Computed values

HSE06 on r²SCAN geometries run on amorphous In-Zn-O with In:Zn = 2:1, O atom (bonded to 3 In; 3.45 Å from the defect) at an O vacancy (charge +2; the missing O was bonded to 3 In; nearest metals In at 2.4 Å, In at 2.5 Å, Zn at 2.8 Å, In at 3.2 Å and In at 3.4 Å) (remark: such values missed their lab check; a learned potential made the glass) finished: C_Q(¹⁷O) = 5.03 MHz